First-principles data

Crystal; Space group; System; Functional; Volume [Å³ per atom]
LaEuPd6Au4; Immm; -; DFT-r2SCAN; 19.4
BaB2ZrS3O3; P1; -; MACE-MPA-0 (machine-learned potential); 17.8
Tl3In2Cl2Br3; Cm; -2.4% (001) biaxial strain; DFT-PBEsol; 32.8
Ta3NbTe8; R-3m; -; vdW-DF-cx; 26.6
SnTiSSe3; P3m1; -; BEEF-vdW; 26.0
MnZn3Te4; P-42m; +1.6% (110) biaxial strain; DFT-HSE06; 30.5
Cu2GaAlO4; Pmma; -; DFT-PBEsol; 10.4
AlB4N4P; R3m; -; DFT-PBEsol; 7.9
CaLaCoCu; C2; -; DFT-r2SCAN; 22.6
Cs2Na3LiAsP; Pm; -; r2SCAN+D3(BJ); 30.3
Hg4Zn3Se2Te5; R3m; -; PET-OMAD-S (machine-learned potential); 30.1
InGa5As3Sb3; P3m1; +2.4% (0001) biaxial strain; DFT-PBEsol; 27.5